First-principles data

Crystal  System  Functional  Remark  Result
SiMe2(NMe2)2 adsorbed on α-cristobalite SiO2(101) with 4.9 single silanols per nm²  coverage 0.61 per nm², intact  HSE06-D3//r²SCAN+rVV10  the same calculation in r2SCAN+rVV10 missed its lab check  adsorption energy (negative if bound) -1.03 eV
thiophene adsorbed on Si(100)-(2×1), with one Cl on each dimer atom  coverage 0.85 per nm², intact  rev-vdW-DF2//r²SCAN+rVV10  not checked against measurements  adsorption energy (negative if bound) -0.25 eV
O2 adsorbed on aminated monoclinic HfO2(001), with 3.8 bridging NH2 and 3.8 bridging OH per nm²  coverage 0.95 per nm², intact  rev-vdW-DF2//r²SCAN+rVV10  not checked against measurements; the surface is metastable, as it has a lower form  adsorption energy (negative if bound) -0.14 eV
CH3 adsorbate on non-crystalline Al2O3 with an areal density of 7.2 OH groups per nm²  coverage 0.90 per nm², intact  r²SCAN+rVV10  not checked against measurements; one small patch, and a learned potential made the glass; the surface is metastable, as it has a lower form  adsorption energy (negative if bound) -0.35 eV
NF3 adsorbed on the Ru(0001)(2×2)-O surface with O in hcp hollows at 1/4 ML  coverage 0.99 per nm², intact  r²SCAN+rVV10  not checked against measurements; at best metastable, as a reacted form is lower in r2SCAN+rVV10  adsorption energy (negative if bound) -0.71 eV
dicobalt hexacarbonyl tert-butylacetylene adsorbed on β-Si3N4(0001) with 6.0 OH and 6.0 NH per nm²  coverage 0.67 per nm², intact  ωB97M-V//r²SCAN+rVV10  not checked against measurements; the surface is metastable, as it has a lower form  adsorption energy (negative if bound) -0.97 eV
adsorbed Br atom on the bare (110) surface of molybdenum  coverage 0.89 per nm²  rev-vdW-DF2  the same calculation in r2SCAN+rVV10 missed its lab check  adsorption energy (negative if bound) -4.06 eV; adsorption energy (against half a free Br2 molecule) -2.82 eV